Calculated properties

formula & space group & functional & remark & formation energy from the elements [eV atom⁻¹] \\
\hline
B$_{4}$BiPSb$_{2}$ & Pmm2 & TM & doubtful: it includes the strain energy of another functional's geometry & 0.4 \\
Al$_{2}$Au$_{6}$IrNi$_{3}$ & P3m1 & DFT-r2SCAN & - & 0.0 \\
La6Co2Pt & P-31m & SOGGA & - & -0.2 \\
Co$_{8}$W & I4/mmm & DFT-r2SCAN & - & 0.1 \\
Hf$_{3}$Pd$_{6}$TiZr$_{2}$ & Cmm2 & DFT-PBEsol & - & -0.6 \\
Co$_{10}$CuPd & P$\bar{6}$m2 & TM & doubtful: it includes the strain energy of another functional's geometry & 0.1 \\
Ca2TeSe2 & I4/mmm & DFT-PBEsol & - & -1.4 \\
ordered CaAuAs$_{0.5}$Sb$_{0.5}$ & P3m1 & TM & doubtful: it includes the strain energy of another functional's geometry & -0.8 \\